- one Cd atom on free-standing monolayer 1T-TiS2 with one S vacancy in the upper face: HSE06+rVV10 on r2SCAN+rVV10 geometries (remark: not checked against measurements) penetration barrier from above, relative to the landing site 2.49 eV, E_a for penetration of the sheet from below, from the landing site 1.91 eV
- CH₃O/Ru(0001) precovered with p-cymene at a density of 0.6 nm⁻², 1.59 nm² cell, cymene: p-cymene: r2SCAN+rVV10//rev-vdW-DF2 (remark: the same calculation in rev-vdW-DF2 missed its lab check on clean surfaces; the clean surface's cell may differ in width) coverage-induced change in adsorption energy from the clean surface (positive if weaker) 0.08 eV
- perovskite BaZrO₃ supercell of 8 formula units with 1 Zr replaced by Y and another 1 by Ta, lowest arrangement found, stress-free, space group P4/m, pseudocubic axes a ≤ b ≤ c: LDA (remark: not checked against measurements) unit cell parameter a 4.137 Å, lattice parameter b 4.137 Å, unit-cell dimension c 4.177 Å, volume per f.u. 71.50 Å³, mean bridging-anion bond angle between neighbouring octahedra 170.9 deg
- the reaction Al(CH3)F2* → AlF2* + CH3* on Mo(110): harmonic transition-state theory on RPBE//rev-vdW-DF2 (remark: no saddle, as the path falls straight to the products) decadic logarithm of the forward rate coefficient in s⁻¹ at 200 °C 7.2, decadic logarithm of the forward rate coefficient in s⁻¹ at 300 °C 7.9, decadic logarithm of the forward rate coefficient in s⁻¹ at 400 °C 8.5, log10(k_rev/s⁻¹) at 300 °C, per site at unit coverages 7.0, log10 of the fraction of gas-phase collisions with the surface that lead to reaction at 300 °C -0.4
- hydrogen atom adsorbed on Co/Si-terminated CoSi (100) with a prior H coverage of 15.4 per nm², 1.56 nm² cell: RPBE//rev-vdW-DF2 (remark: the same calculation in rev-vdW-DF2 missed its lab check on clean surfaces; the clean surface's cell may differ in width) coverage-induced change in adsorption energy from the clean surface (positive if weaker) 0.26 eV
- amorphous In-Ga oxide (In:Ga = 1:5), O atom (bonded to 3 Ga; 3.16 Å from the defect) at an O vacancy (charge 0; the missing O was bonded to 3 Ga; nearest metals Ga at 1.7 Å, Ga at 2.2 Å, Ga at 2.2 Å, Ga at 3.4 Å and Ga at 3.5 Å): LAK on r2SCAN geometries (remark: such values missed their lab check; a learned potential made the glass; includes a lasting rearrangement of the glass) nuclear quadrupole coupling constant C_Q of ¹⁷O 5.15 MHz
- a Si vacancy near the interface of pseudomorphic Si on Si0.75Ge0.25(001), 2.0 Å into the Si from interface 1, at a site bonded to 4 Si: HSE06 (remark: one site in one model; a nearby site is lower; a lower state of another sort isn't counted; this method missed its lab check) E(0/-1) − E_V, with E_V of Si₀.₇₅Ge₀.₂₅ 0.51 eV, E_CBM(Si₀.₇₅Ge₀.₂₅) − ε(0/-1) 0.50 eV, E_t − E_v (0/-1), Si 0.68 eV, CTL (0/-1) depth below the Si CBM 0.30 eV, E(-1/-2) − E_V, with E_V of Si₀.₇₅Ge₀.₂₅ 0.77 eV, E_CBM(Si₀.₇₅Ge₀.₂₅) − ε(-1/-2) 0.24 eV
- rutile-structured TiO₂ with Ti-site co-substitution of 1 Zn and 2 Ta per 16-f.u. supercell, lowest arrangement found, stress-free, space group Cm, the ideal rutile cell's axes a ≤ b: PBEsol on r2SCAN+rVV10 geometries (remark: not checked against measurements; the rutile cell can't hold a distortion that may lower it) avg. Zn Born effective charge (BEC, aa component) 2.66 e, ⟨Z*_bb⟩ of Zn 2.66 e, Born effective charge along c averaged over all Zn ions 2.80 e, avg. O Born effective charge (BEC, aa component) -3.02 e, ⟨Z*_bb⟩ of O -3.02 e, Born effective charge along c averaged over all O ions -3.62 e
- otherwise H-covered GaN(0001), reaction Zn(C2H5)2(g) + NH2* → NH(ZnC2H5)* + C2H6(g) (exchange with a surface group; the two bonds swap partners) at a surface Ga atom, H on three top atoms in four, a neighbouring Ga bears H, 1.05 nm² cell: r2SCAN+rVV10 (remark: not checked against measurements; a barrierless path may exist; a higher saddle may lie on the way; the saddle covers only a later part of the step; the saddle covers only part of the step; the surface rearranged as it relaxed) E_b,rev referenced to the adsorbed products 0.38 eV
- HfO2 (Pca21), Si on Hf's site next to Ti on Hf's site, charge -3, spin 3/2, about C1 symmetry, nucleus: O with 1 Si at 1.67 Å, 1 Hf at 2.11 Å and 1 Ti at 2.20 Å, 2.2 Å from the atom with the most spin: DD-PBE0 on HSE06 geometries (remark: a state with opposed spins is lower; the ground state is unsure; the electron may be partly the host's own; the sign means little, as η is near 1) ¹⁷O NQCC -2.92 MHz
- interstitial hydrogen near the interface between GeO₂ and Ge(110), 0.9 Å into the amorphous GeO2 from interface 2, bonded to 1 O at charge +1, bonded to 1 O at charge -1: r2SCAN (remark: one site in one model; shallow levels aren't counted) Fermi-level-independent charge state within the band gap of Ge 1 e
- YSi (Cmcm), interstitial O next to a vacancy of Y, in a hole beside the vacant site: PBEsol + defect scattering theory (remark: not checked against measurements; probably only metastable against splitting into two defects) isotropic average of the dilute-limit defect resistivity per at.% 75.4 μΩ cm per at.%
- reaction Ni(acac)2(g) + 3/2 HCHO(g) → Ni(s) + 3 C2H2(g) + 11/2 CO(g) + 11/2 H2(g), acac: acetylacetonate: ωB97M-V with measured sublimation enthalpies (remark: this method missed its lab check) ΔH_r at 298 K 10.54 eV
- amorphous oxide of In and Ga in the atomic ratio 1:1, O atom (bonded to 4 In; 3.83 Å from the defect) at an O vacancy (charge 0; the missing O was bonded to 3 In and 1 Ga; nearest metals In at 1.7 Å, Ga at 1.8 Å, In at 2.2 Å, In at 2.6 Å and Ga at 3.0 Å): r2SCAN (remark: not checked against measurements; a learned potential made the glass; with the core hole its sign may differ) initial-state O 1s core-level binding energy shift relative to the O average in the defect-free film 0.15 eV, initial-state O 1s core-level shift (CLS) from the same atom's binding energy in the pristine structure -0.02 eV
- iPrOH adsorbed on Ge(100)-(2×1), with one OH and one H on each dimer, and every OH on the same side of the row, coverage 0.78 per nm², intact: r2SCAN+rVV10 net Bader charge of the adsorbate 0.01 e, shift in the local vacuum level above the surface upon adsorption 0.04 eV
- thermal ALD of Mo₂N on Mo/N-terminated β-Mo₂N(001) from MoBr₄, then NH₃, doses: 10 Pa for 2 s then 100 Pa for 10 s, with 5 s purges: a mean-field microkinetic model on rev-vdW-DF2 (worse than guessing on published processes) (remark: this model missed its lab check; the model lacks some of a nitride's states, so a lack of growth may be false; growth from the precursor alone may be false; saturation is unsure, as dense layers rebuild the surface; no growth of Mo2N; that may be false, as this functional puts deposition too far uphill) net Mo atom uptake per ALD cycle at 100 °C 0.00 atoms/nm², net N atom uptake per ALD cycle at 100 °C 0.00 atoms/nm², net Mo atom uptake per ALD cycle at 200 °C 0.00 atoms/nm², net N atom uptake per ALD cycle at 200 °C 0.00 atoms/nm², net Mo atom uptake per ALD cycle at 300 °C 0.00 atoms/nm², net N atom uptake per ALD cycle at 300 °C 0.00 atoms/nm²